Simulation summary

Task: estimate the r²SCAN+U+rVV10 result for the PbMn2Cl6(10-11) surface (#162).
Answer: valence band maximum below the vacuum level 6.93 eV

Q: What does TASK give for BeZnSi2As4 (I-4)?
A: The computed E_g^dir − E_g (TASK) is 0.05 eV.